Calculated properties

chalcostibite CuSbS2 in Pnma, Ti substituting for Cu, 25% Ti; MS1; calculated gap between filled and empty levels 0.000 eV
Pt2 Sc3 in P-3m1, no. 164; SevenNet-l3i5 (machine-learned potential); formation energy -1.1 eV/atom